DFT results

[r2SCAN+rVV10] wz-GaN:Sr,Zr with 4.17% Sr and 4.17% Zr as percentages of all cation sites, stress-free, one quasi-random Ga44Sr2Zr2N48 cell: mean Bader charge of Ga = 1.66 e, mean Bader charge of Zr = 2.31 e
[B3LYP-D4/C-PCM] cleavage of the Si–O bond by aqueous F⁻ in the Si(OH)3-OSi(OH)2F cluster model of SiO2, 3 further explicit waters, etchant at 1 mol/L, associative path (remark: this method missed its lab check): Gibbs energy rise at 25 °C (between the two points that set ωB97M-V's barrier) = 63.0 kJ/mol
[r2SCAN ΔSCF on r2SCAN+rVV10 geometries] amino-functionalized (001) facet of monoclinic-phase HfO2, carrying 3.8 NH2 bridges and 3.8 OH bridges per nm², C atom (bonded to 2 O, and to O of the surface) of intact adsorbed CO2, coverage 0.95 per nm² (remark: not checked against measurements; the surface is metastable, as it has a lower form; at best metastable, as a reacted form is lower; less sure, as electrons probably drifted into a level that the hole pulls down): core-level C 1s binding-energy shift (relative to C bonded to 2 O in gaseous CO2) = -4.04 eV, final-state (screening) part of the C 1s shift (relative to C bonded to 2 O in gaseous CO2) = -2.67 eV
[DD-RSH-CAM] rock-salt lead selenide (#225), Sn dopant on a Pb site (remark: this method missed its lab check): only stable charge = 0.00 e
[LC-ωPBE-D3(BJ)/SMD//B3LYP-D4] aqueous-phase oxidation of Cd(OH)(H2O)2-SeH (a model cluster for CdSe) with Br2 at the Cd-Se bond, 3 further explicit waters, etchant at 1 mol/L, multistep oxidation (remark: this method missed its lab check; the change with temperature is unreliable; rough, as its top isn't a saddle; the metal has fewer neighbors than in many solids, so may react far more easily than its film; the metal may hold too few waters; ωB97M-V's barriers on metals are below measured ones): log10 of the Eyring rate per bond in s⁻¹ (80 °C, 1 mol/L of etchant) = 9.7
[r2SCAN+rVV10 on rev-vdW-DF2 geometries] adsorbate-free Ag(111) surface, ordered monolayer of the carboxylic acid C3H6O2 (R-COOH → RCOO* + ½ H2, R = ethyl), 3.97 molecules per nm², 2 per cell (remark: this kind of calculation missed its lab check; such changes were mostly too negative): change in work function on coating = -0.41 eV
[hybrid DFT (HSE06)] wurtzite CdSe (P63mc), Mn on Cd's site (remark: this method missed its lab check): only stable charge = 0.00 e
[DFT (r2SCAN)] a-InZnO (In:Zn = 5:1), O atom (bonded to 4 In; 3.97 Å from the defect) at an O vacancy holding two H (charge 0; as two H on metals; the missing O was bonded to 3 In; nearest metals In at 2.0 Å, In at 2.1 Å, In at 2.2 Å, In at 3.3 Å and Zn at 3.3 Å) (remark: such values missed their lab check; a learned potential made the glass): quadrupole coupling C_Q of ¹⁷O = -1.73 MHz, field-gradient asymmetry η = 0.40
[hybrid DFT (HSE06)] As dangling bond (backed by two Ga) with Se in place of the As near the interface of Al2O3 on As-terminated GaAs(001), 0.7 Å into the GaAs from interface 1, the upper As-terminated (001) face of GaAs against Al2O3 (remark: one site in one model; one charge is only metastable; the carrier is trapped on other atoms nearby; this method missed its lab check): transition level above valence band of GaAs (+1/0) = -0.11 eV
[PW6B95-D3(BJ)//ωB97X-D3(BJ)] the reactant complex of the gas-phase ligand exchange Ir(Me-amd)(CO)2 + Zn(C2H5)2 → Ir(C2H5)(CO)2 + Zn(Me-amd)(C2H5), singlet; Me-amd: N,N'-dimethylacetamidinate (remark: not checked against measurements): enthalpy at 298 K relative to the separated reactants = -45.5 kJ/mol
[hybrid DFT (HSE06)] ordered ZnSe0.25S0.75 (#215), I dopant on a Se site, an ordered alloy (remark: this method missed its lab check): highest stable charge = 1 e, lowest stable charge = 0.00 e
[RPBE//rev-vdW-DF2] the reaction NH2* → NH* + H* on Si-terminated HfSi(210) (axes b < c < a): activation barrier from the adsorbed reactant = 1.09 eV